Calculated properties

We ran PBEsol on r2SCAN+rVV10 geometries on an m-Hf0.5Zr0.5O2 (-111) slab in vacuum (P21/c, 5 cation layers) (Hf/Zr/Hf/Zr plane sequence, 1 O replaced per side per 44 Å² cell, with 2 F for every O removed) (remark: not checked against measurements) and found that its surface formation energy (mean of both faces, relative to the crystal and free HF and H2O at 0 K) is 0.3 J/m², its formation energy relative to bulk monoclinic P21/c and gas-phase HF and H2O at 0 K is 87.4 meV per cation, its ΔE per O → 2 F exchange vs. the bare slab (HF in, H2O out, negative if favorable) is -2.218 eV and its magnitude of the vacuum-level step across the film is 0.08 eV.
When a slab model of the tetragonal ZrO2 (112) surface (P42/nmc, free-standing, 8 cation layers) (hkl in the 3.6 × 3.6 × 5.2 Å cell setting, 1×2 surface supercell, pristine surfaces) is calculated with one-shot HSE06 on r2SCAN+rVV10 orbitals and geometries (remark: not checked against measurements; it may have no barrier to the lower form; only metastable), the surface formation energy (mean of both faces) is 1.5 J/m² and the relative energy ΔE referenced to monoclinic P21/c bulk is 539.6 meV per cation.